DFT results

compound  symmetry  functional  result
orthorhombic Sr₄Sn₃VO₁₂  Fmmm, orthorhombic  r2SCAN+U  5s orbital population per Sn atom (occupied states) 0.5; mean energy of the filled tin 5s states measured from the valence band edge -8.29 eV; 5p orbital population per Sn atom (occupied states) 0.9; mean energy of the filled tin 5p states measured from the valence band edge -5.51 eV; 3d orbital population per V atom (occupied states) 2.9; mean energy of the filled vanadium 3d states measured from the valence band edge -3.65 eV
trigonal Pd₇Pt₂  P3̄1m, trigonal  r2SCAN  4d orbital population per Pd atom (occupied states) 9.2; barycentre of the filled part of the Pd 4d band referenced to the Fermi energy -2.67 eV; 5d orbital population per Pt atom (occupied states) 8.9; barycentre of the filled part of the Pt 5d band referenced to the Fermi energy -3.12 eV
triclinic BaCa₂Ge₃O₉  P1̄, triclinic  r2SCAN  5p orbital population per Ba atom (occupied states) 5.9; mean energy of the filled barium 5p states measured from the valence band edge -10.31 eV; 4s orbital population per Ge atom (occupied states) 0.5; mean energy of the filled germanium 4s states measured from the valence band edge -6.85 eV; 4p orbital population per Ge atom (occupied states) 1.0; mean energy of the filled germanium 4p states measured from the valence band edge -3.76 eV
hexagonal MnCoGe  P6̄2m, hexagonal  r2SCAN  4p orbital population per Ge atom (occupied states) 3.3; barycentre of the filled part of the Ge 4p band referenced to the Fermi energy -4.54 eV
MnRhGe  Pnma  r2SCAN  3d orbital population per Mn atom (occupied states) 5.5; barycentre of the filled part of the Mn 3d band referenced to the Fermi energy -3.16 eV; 4d orbital population per Rh atom (occupied states) 8.4; barycentre of the filled part of the Rh 4d band referenced to the Fermi energy -3.07 eV; 4s orbital population per Ge atom (occupied states) 1.4; barycentre of the filled part of the Ge 4s band referenced to the Fermi energy -9.74 eV
monoclinic CrNb₂S₆  C2/m, monoclinic  r2SCAN+rVV10  3d orbital population per Cr atom (occupied states) 4.8; barycentre of the filled part of the Cr 3d band referenced to the Fermi energy -2.87 eV; 4d orbital population per Nb atom (occupied states) 3.9; 3p orbital population per S atom (occupied states) 4.4; barycentre of the filled part of the S 3p band referenced to the Fermi energy -3.55 eV
V8Cr2Co  C2/m  r2SCAN  3d orbital population per V atom (occupied states) 4.0; barycentre of the filled part of the V 3d band referenced to the Fermi energy -1.63 eV; 3d orbital population per Cr atom (occupied states) 5.3; barycentre of the filled part of the Cr 3d band referenced to the Fermi energy -1.64 eV; 3d orbital population per Co atom (occupied states) 7.8; barycentre of the filled part of the Co 3d band referenced to the Fermi energy -2.40 eV
monoclinic La₂PdAu  P2₁/m, monoclinic  r2SCAN  5d orbital population per Au atom (occupied states) 9.5; barycentre of the filled part of the Au 5d band referenced to the Fermi energy -5.18 eV
orthorhombic As₂SO₆  P2₁2₁2, orthorhombic  r2SCAN+rVV10  4s orbital population per As atom (occupied states) 1.5; mean energy of the filled arsenic 4s states measured from the valence band edge -6.91 eV; 4p orbital population per As atom (occupied states) 1.6; mean energy of the filled arsenic 4p states measured from the valence band edge -4.02 eV; 3p orbital population per S atom (occupied states) 1.3; mean energy of the filled sulfur 3p states measured from the valence band edge -6.53 eV
monoclinic C₁₀H₁₂BN₃O₂  Pc, monoclinic  r2SCAN+rVV10  2p orbital population per O atom (occupied states) 4.8; mean energy of the filled oxygen 2p states measured from the valence band edge -3.35 eV; 2p orbital population per N atom (occupied states) 3.5; mean energy of the filled nitrogen 2p states measured from the valence band edge -5.30 eV
LaCu6Al6  Immm  r2SCAN  3p orbital population per Al atom (occupied states) 2.4; barycentre of the filled part of the Al 3p band referenced to the Fermi energy -3.76 eV
tetragonal Sr₂Pd₄In₃Sb  P4̄m2, tetragonal  r2SCAN  4d orbital population per Pd atom (occupied states) 9.4; barycentre of the filled part of the Pd 4d band referenced to the Fermi energy -3.09 eV; 5s orbital population per In atom (occupied states) 1.4; barycentre of the filled part of the In 5s band referenced to the Fermi energy -5.67 eV; 5p orbital population per In atom (occupied states) 2.2; barycentre of the filled part of the In 5p band referenced to the Fermi energy -2.49 eV
LaYSi  P4/nmm  r2SCAN  5d orbital population per La atom (occupied states) 2.1; barycentre of the filled part of the La 5d band referenced to the Fermi energy -1.65 eV; 4f orbital population per La atom (occupied states) 0.1; barycentre of the filled part of the La 4f band referenced to the Fermi energy -1.33 eV; 4d orbital population per Y atom (occupied states) 2.1; barycentre of the filled part of the Y 4d band referenced to the Fermi energy -1.85 eV
tetragonal Ag₂ZnAlS₄  I4̄, tetragonal  r2SCAN  4d orbital population per Ag atom (occupied states) 9.7; barycentre of the filled part of the Ag 4d band referenced to the Fermi energy -3.16 eV; 3d orbital population per Zn atom (occupied states) 10; barycentre of the filled part of the Zn 3d band referenced to the Fermi energy -6.35 eV; 3p orbital population per Al atom (occupied states) 1.6; 3p orbital population per S atom (occupied states) 4.9
hexagonal Hf₃Ti₂Ge₃  P6₃/mcm, hexagonal  r2SCAN  5d orbital population per Hf atom (occupied states) 3.1; barycentre of the filled part of the Hf 5d band referenced to the Fermi energy -2.28 eV; 3d orbital population per Ti atom (occupied states) 3.0; barycentre of the filled part of the Ti 3d band referenced to the Fermi energy -1.55 eV; 4s orbital population per Ge atom (occupied states) 1.3; barycentre of the filled part of the Ge 4s band referenced to the Fermi energy -9.35 eV
tetragonal NiCrSbO₆  P4₂nm, tetragonal  r2SCAN+U  5p orbital population per Sb atom (occupied states) 1.0; mean energy of the filled antimony 5p states measured from the valence band edge -5.38 eV; 2p orbital population per O atom (occupied states) 4.9; mean energy of the filled oxygen 2p states measured from the valence band edge -3.25 eV